Calculated properties

When the Bi_Ta defect in Mo1 S4 Ta1 (P-6m2) (on 1 of 4 sublattice sites) is calculated with PBE+D3(BJ) (remark: doubtful), the density of states within about 0.4 eV of the Fermi energy is 0.212 states/eV per atom.
We ran RPBE on the (010) surface of PtGeO3 (Cc) (17.6 Å film) (remark: doubtful: it includes the strain energy of another functional's geometry) and found that its E_surf is 0.97 J/m2.
We ran PET-OMAD-S (machine-learned potential) on Sr3Ca3Au2Zn2 (Amm2) and found that its V/N is 29.5 Å^3/atom.
When Hf2 N3 Ti1 (C2/m) is calculated with PBEsol, the V/N is 10.8 Å^3/atom.